Compound; Symmetry; Case; Theory; Remark; Result
RaAs₂O₆; P3̄1m; neutral O vacancy, 27-atom supercell; hybrid DFT (HSE06); -; "average displacement of first-nearest-neighbor atoms away from the defect site -0.040 Å; maximum host-atom displacement 0.247 Å"
GaAu₂Te₃ (010); Cc; 13.1 Å thick film; r²SCAN+SOC; -; theoretical E_g 0.0 eV
Al₆AuPd₅; P2/m; neutral Al vacancy (next to 6 Al, 2 Au and 6 Pd), 24-atom supercell; MS-PBEl; -; average DOS within approximately ±0.4 eV of the Fermi level 0.322 states/eV per atom
VSe₂H; -; neutral Se vacancy in a sheet, 48-atom supercell; hybrid DFT (HSE06); -; electron affinity 4.5 eV
PtSi₂ (010); Pnnm; 12.0 Å thick film; TM; -; work function 4.7 eV
FeRu₂Nb; P4/mmm; -; LDA (VWN); -; magnetization M 1.0 μB/atom
Zn₃CdMgTe₅ (010); Cm; 6.6 Å thick film; hybrid DFT (HSE06); -; electron affinity 3.3 eV
V₂Sr₃AsO₇; Cm; near configuration; DFT-PBEsol; doubtful: the reference from which the result counts may be unsound; pair binding energy (negative = bound) -2.378 eV
Ag2AuVS4; I-42m; (100) surface, 11.1 Å film; hybrid DFT (HSE06); -; theoretical minimum direct energy gap 1.215 eV
SrMnIrP2; I-4m2; (100) surface, 7.9 Å film; vdW-DF-C09; -; magnetization M 0.4 μB/atom
PtNa₂S₂ (010); Immm; 9.9 Å thick film; GAM; -; electron affinity 4.6 eV
MnNaCl₃; R3̄; -; DFT (LDA); -; m_e* 4.07 m0